an N vacancy with added O near the interface of SiO2 on Si3N4 (model 2) (0.0 Å deep in a-Si3N4, measured from interface 1) was studied in HSE06 hybrid DFT (remark: one site in one model; this method missed its lab check), where its Fermi contact coupling of 29Si at the atom carrying the most spin, charge state 0 equals -1060.8 MHz.
Within G0W0@ωB97X-D3(BJ)//ωB97X-D3(BJ), gaseous Ta(SiMe3)F4 (name: tetrafluoro(trimethylsilyl)tantalum) (remark: not checked against measurements) is found to have an EB of occupied level 7 (numbered from the HOMO, degenerate levels grouped) of 14.7 eV, an EB of occupied level 8 (numbered from the HOMO, degenerate levels grouped) of 14.8 eV, an EB of occupied level 9 (numbered from the HOMO, degenerate levels grouped) of 14.9 eV, an EB of occupied level 10 (numbered from the HOMO, degenerate levels grouped) of 15.0 eV, an EB of occupied level 11 (numbered from the HOMO, degenerate levels grouped) of 15.2 eV and an EB of occupied level 12 (numbered from the HOMO, degenerate levels grouped) of 15.2 eV.
Within rev-vdW-DF2, the step N2H4* + Cl* → NH2NH* + HCl* on Rh(211) with a preadsorbed Cl coverage of 5.6 nm⁻² (slab area 1.07 × 10⁻¹⁴ cm² per cell) (remark: this method missed its lab check on clean surfaces' barriers) is found to have a barrier height from the separately adsorbed reactants of 1.55 eV, a reverse Ea relative to isolated adsorbed products of 0.81 eV and a TS energy shift, covered minus clean surface, gas-referenced of 0.75 eV.
Within PBEsol ΔSCF on HSE06 geometries, a Ga atom (bonded to 3 N at 2.01 to 2.03 Å; 1.8 Å from the defect's centre; 5.8 Å into the Al0.25Ga0.75N from the interface at the metal face (0001) of Al0.25Ga0.75N) at an N vacancy (charge 0; spin moment 1 μB; 5.8 Å into the Al0.25Ga0.75N from the interface at the N face (000-1) of Al0.25Ga0.75N) in a stack of Si3N4 on the polar faces of Al0.25Ga0.75N (remark: atoms' shifts narrowly missed their lab check; one small model of the interface) is found to have an initial-state Ga 2p binding energy shift relative to the same atom in the defect-free structure of -0.08 eV and a Ga 2p chemical shift due to final-state effects, relative to the same atom in the defect-free system of -0.59 eV.
Within r2SCAN+rVV10, the etch step (*O)SiF3 + *Si-F → *O-*Si + SiF4(g) (SiF4 leaving, with a neighbour's F; once the site has reacted with 1 HF) on F-terminated α-quartz SiO2(0001) (9.7 F/nm²) (simulation box with 1.44 nm² in-plane area) (remark: not checked against measurements; the atom is taken from another neighbour than the equation's) is found to have a reaction energy (to the separated products, at the best site found) of 2.21 eV.
the gas-phase ion-pair formation e⁻ + ScCp2(SiH3) → ScCp(SiH3)⁺ + Cp⁻ + e⁻ was studied in B2GP-PLYP-D3(BJ)//ωB97X-D3(BJ) (remark: not checked against measurements), where its 0 K thermochemical limit for the reaction equals 8.85 eV.
Within HSE06 on r2SCAN+rVV10 geometries, vacancy-compensated Hf-doped AlN in the layered hexagonal phase, kept flat, with 6.25% Hf and 2.08% vacancies per cation site (wz (0001) in-plane lattice, ε∥ = 0%, 1 SQS, Al44Hf3N48) (remark: not checked against measurements) is found to have an energy of the highest occupied state measured from the wurtzite film's, with the anions as the common reference of 0.10 eV and an anion-aligned CBM shift from the wurtzite film of 0.09 eV.
Within RPBE//r2SCAN+rVV10, the reaction H(surface) + HCl(g) → Cl(surface) + H2(g) on diamond(100)-(2×1), with one H on each dimer atom, after replacing 1.0 H per nm² by Cl (periodic surface cell, 1.01 nm² in area) (remark: r2SCAN+rVV10 missed its lab check on metals) is found to have an average ΔE of reaction over the coverage range from zero to the present coverage of 0.92 eV.
the pre-reactive complex for the protonolysis reaction RhCl2I + HI → RhClI2 + HCl in the gas phase (2S+1 = 3) was studied in PBE0-D3(BJ)//ωB97X-D3(BJ) (remark: not checked against measurements), where its 298 K enthalpy referenced to the isolated reactants equals -56.2 kJ mol⁻¹.
S-decorated O vacancy near the interface of amorphous SiO2 on amorphous InGaZnO4 (1.6 Å deep in a-SiO2, measured from interface 1) was studied in HSE06 hybrid DFT (remark: one site in one model; not checked against measurements), where its energy released on binding a free S atom, with the defect in charge state +2 both before and after equals 0.54 eV, its energy released on binding a free S atom, with the defect in charge state 0 both before and after equals 4.95 eV, its energy gain on capture of a free S atom (positive if bound), Fermi level at the a-InGaZnO4 valence band maximum equals 0.54 eV, its binding energy of S relative to a free S atom (positive if bound), Fermi level at midgap of amorphous InGaZnO4 equals 1.23 eV and its binding energy of S relative to a free S atom (positive if bound), Fermi level at the CBM of amorphous InGaZnO4 equals 3.86 eV.
A Zn atom (bonded to 5 O; 3.63 Å from the defect) at an O vacancy (charge +2; the missing O was bonded to 4 In; nearest metals In at 2.4 Å, In at 2.4 Å, In at 2.7 Å, In at 2.9 Å and Zn at 3.6 Å) in a-In-Zn-O (cation ratio In:Zn = 2:1) was studied in r2SCAN meta-GGA (remark: such values missed their lab check; a learned potential made the glass), where its electric quadrupole interaction constant C_Q(⁶⁷Zn) equals 28.9 MHz and its electric field gradient asymmetry parameter equals 0.29.
Within DD-r2SCAN, Y on Zr's site next to interstitial H in HfZrO4 (Pc) (net spin 0 μB at charge 0 and 1 μB at charge -1) (remark: one charge is never the lowest (negative U); the host also self-traps holes; such values missed their lab check) is found to have an emission bandwidth at 0 K for hole capture by a center of charge -1 of 0.65 eV.
A Zn atom (bonded to 5 O; 3.92 Å from the defect) at an O vacancy holding one H (charge +1; as H on metal; the missing O was bonded to 1 Ga and 2 Zn; nearest metals Ga at 1.7 Å, Zn at 2.0 Å, Zn at 2.1 Å, Ga at 3.0 Å and Zn at 3.4 Å) in amorphous Ga-Zn oxide (Ga:Zn = 1:2) was studied in LAK on r2SCAN geometries (remark: such values missed their lab check; a learned potential made the glass), where its electric quadrupole interaction constant C_Q(⁶⁷Zn) equals 26.8 MHz.
Within HSE06 hybrid DFT, H-decorated O vacancy near the interface of amorphous ZrO2 on amorphous Al2O3 (1.9 Å deep in a-Al2O3, measured from interface 1) (remark: one site in one model; the passivant doesn't stay bonded at the defect) is found to have an integrated spin density in charge state +3 of 0.00 Bohr magnetons, a d(H–O), shortest bond of the H atom, q = +3 of 1.005 Å and an IAO-based partial atomic charge on H at total charge +3 of 0.39 e.
Within RPBE on r2SCAN geometries, platinum in place of an zirconium atom in amorphous Ru50Zr50 (site-averaged) (remark: the same calculation in r2SCAN missed its lab check; a learned potential made the glass; some hops end in hardly any well; only 1 site gave a value; sites were chosen for an easy hop of the host's atom) is found to have a difference in vacancy-mediated diffusion activation energy from Zr self-diffusion, taken as barrier difference less vacancy binding energy of 0.04 eV.
Within r2SCAN meta-GGA, Pd at the coincidence boundary between Mo (110) and TiN (001) (solute coverage 1 atom per 0.84 nm², 12:10 coincidence cell, 26.2° rotation, TiN strained -1.9% and -4.1%) (remark: not checked against measurements; an idealized interface, with no sites tried inside the TiN; the fracture surfaces are metastable) is found to have an E_seg,FS (solute, bulk Mo substitutional site to TiN fracture surface, negative if bound) of 0.70 eV.